When CuPt-ordered InGaSb2 (R3m) is calculated with DFT-LDA, the near-Fermi-level density of states (DOS, window half-width ≈ 0.2 eV) is 0.036 states/eV per atom.
We ran r2SCAN meta-GGA on the (10-10) surface of In4PAs3 (R-3m) (5.7 Å film) and found that its near-Fermi-level density of states (DOS, window half-width ≈ 0.2 eV) is 0.288 states/eV per atom.
When a (110)-oriented orthorhombic intermetallic FeIrCo4 surface (No. 47) (d_slab = 4.1 Å) is calculated with HSE06 hybrid DFT (remark: not the ground state), the near-Fermi-level density of states (DOS, window half-width ≈ 0.2 eV) is 0.289 states/eV per atom, the DOS spin polarization near EF is -39.74 % and the largest atomic spin magnetic moment is 3.305 μ_B.
We ran HSE06 hybrid DFT on a (110)-oriented tetragonal intermetallic TiVAl2 surface (No. 123) (d_slab = 7.7 Å) and found that its near-Fermi-level density of states (DOS, window half-width ≈ 0.2 eV) is 0.451 states/eV per atom.
When a thin (10-10)-oriented layer of intermetallic La2PdAl6 (around 10 Å in thickness, indices relative to the ordered structure's axes, outermost Al exchanged for Ga) is calculated with optB88-vdW, the near-Fermi-level density of states (DOS, window half-width ≈ 0.2 eV) is 0.468 states/eV per atom.
We ran r2SCAN meta-GGA on the (100) surface of CaMgSb (I4/mmm) (8.8 Å film) and found that its near-Fermi-level density of states (DOS, window half-width ≈ 0.2 eV) is 0.344 states/eV per atom.
We ran SCAN+rVV10 on the (010) surface of Hf5Ga (Cmmm) (6.5 Å film) and found that its near-Fermi-level density of states (DOS, window half-width ≈ 0.2 eV) is 1.732 states/eV per atom.
We ran r2SCAN meta-GGA on a (100)-oriented tetragonal hafnium silicide Hf3Si2 surface (No. 127) (d_slab = 10.5 Å) and found that its near-Fermi-level density of states (DOS, window half-width ≈ 0.2 eV) is 0.763 states/eV per atom.
When the (010) surface of WMoGeSi3 (Cmcm) (11.9 Å film) is calculated with r2SCAN+D3(BJ)+SOC, the near-Fermi-level density of states (DOS, window half-width ≈ 0.2 eV) is 0.331 states/eV per atom.
We ran r2SCAN meta-GGA on the (110) surface of Sr2Au2Bi (Cmmm) (9.0 Å film) and found that its near-Fermi-level density of states (DOS, window half-width ≈ 0.2 eV) is 0.296 states/eV per atom.
We ran DFT (PBEsol) on a thin (10-10)-oriented layer of scandium nickel aluminum silicide Sc3NiAl3Si2 (around 11 Å in thickness, indices relative to the ordered structure's axes, outermost Sc exchanged for Y) and found that its near-Fermi-level density of states (DOS, window half-width ≈ 0.2 eV) is 0.320 states/eV per atom.
We ran HISS on a (10-10)-oriented hexagonal intermetallic SrAgIn surface (No. 189) (d_slab = 13.5 Å) and found that its near-Fermi-level density of states (DOS, window half-width ≈ 0.2 eV) is 0.507 states/eV per atom.
When a (10-10)-oriented hexagonal intermetallic Fe3In surface (No. 194) (d_slab = 9.3 Å) is calculated with SOGGA, the near-Fermi-level density of states (DOS, window half-width ≈ 0.2 eV) is 0.900 states/eV per atom, the DOS spin polarization near EF is -35.87 % and the largest atomic spin magnetic moment is 2.609 μ_B.
When the (11-20) surface of Sr3Ni3Ga4 (R3m) (5.1 Å film) is calculated with DFT (PBEsol), the near-Fermi-level density of states (DOS, window half-width ≈ 0.2 eV) is 0.887 states/eV per atom.
We ran HSE06 hybrid DFT on a (10-10)-oriented hexagonal intermetallic Zr6VGa2 surface (No. 189) (d_slab = 6.5 Å) and found that its near-Fermi-level density of states (DOS, window half-width ≈ 0.2 eV) is 1.072 states/eV per atom.
We ran HSE06 hybrid DFT on a (101)-oriented tetragonal cesium ruthenium arsenide CsRu2As2 surface (No. 139) (d_slab = 7.7 Å) and found that its near-Fermi-level density of states (DOS, window half-width ≈ 0.2 eV) is 0.325 states/eV per atom.